Calculated properties

PET-MAD-S 1.6+D3(BJ) (machine-learned potential) run on Ba2SrSn3O9 (space group P4/mmm), -1.5% biaxial strain in the (001) plane finished: strain energy = 7.068 meV atom⁻¹, mean in-plane stress (negative in compression) = -5.689 GPa